Calculated properties

Ni2Ag2In5Bi (P3m1) was studied in SevenNet-0 (machine-learned potential), where its energy of formation equals 0.0 eV per atom.